Computed values

orthorhombic C8H5NO4 in No. 33 by r2SCAN+rVV10 => DOS effective mass md* of the conduction band 8.5 m_0, NC (300 K) 6.2e+20 per cm³, energy offset of the second conduction band from the first 0.00 eV, mh* 20 m_0, density of states effective mass of holes 19 m_0, valence band effective density of states Nv at 300 K 2.1e+21 per cm³
hexagonal barium gallium silicide Ba2Ga3Si in No. 187 by DFT-r2SCAN => bare intraband plasma frequency ħω_p 3.21 eV, smallest principal Drude plasma energy ħω_p 1.20 eV, ħω of the lowest plasmon 11.04 eV, absorptance averaged over the solar spectrum in the opaque limit 56 %, luminous transmittance of a 10 nm thick film 34 %, spectral width of the hyperbolic regime 0.00 eV